Simulation summary

- zinc selenide [#216], V_Se defect at the 30° Shockley partial with Zn core, Burgers vector 1/6⟨112⟩, line along ⟨110⟩, glide plane (111), core structure: glide set, unreconstructed, one defect per 16.0 Å of line: HSE06 on r²SCAN geometries (remark: the same calculation in r2SCAN missed its lab check in Si) defect–dislocation interaction energy, attraction counted as positive, Fermi energy 0.62 eV above the valence band edge -0.48 eV, defect–dislocation interaction energy, attraction counted as positive, Fermi energy 2 eV above the valence band edge 1.59 eV